Simulation summary

According to hybrid DFT (HSE06), Mg2 Mn2 Nb2 O9 (P-3c1) has a calculated electronic band gap of 3.89 eV.
According to DFT (r2SCAN), NbCo6Al5 (Cmmm) has an E_f of -0.47 eV per atom.
At the rev-vdW-DF2 level, orthorhombic germanium monosulfide shows an E_f of -0.34 eV per atom. Experimentally, it has a formation enthalpy of -69 kJ/mol, or -0.358 eV/atom (298 K).
At the DFT (r2SCAN) level, As2 S1 Y3 (Immm) shows an atomic volume of 23.5 Å³/atom.
According to r2SCAN+rVV10, ZnSiBiSb (R3m) has an E_f of 0.22 eV per atom.
According to r2SCAN+rVV10, Ag2 Hg1 Sn1 Te4 (I-4) has a surface energy weighted by Wulff facet area fractions of 0.357 J/m², an area fraction of the dominant facet family in the Wulff shape of 67 %, an equilibrium morphology flatness of 1.02, an elongation of the equilibrium morphology of 1, a degree of sphericity of the equilibrium crystal habit of 0.92 and a formation energy of a 5-nanometer particle of -0.047 eV per atom.
At the DFT (r2SCAN) level, Co3 Os4 (R-3m) shows an atomic volume of 13.6 Å³/atom.
At the DFT (r2SCAN) level, Al5 Pd6 (Immm) shows an E_f of -0.82 eV per atom.